According to PET-OMat-S (machine-learned potential), MnFe8Co3Ni4 (space group P4mm, #99) has an elastic stiffness constant C44 of 105.5 GPa and a ν (Hill average) of 0.282.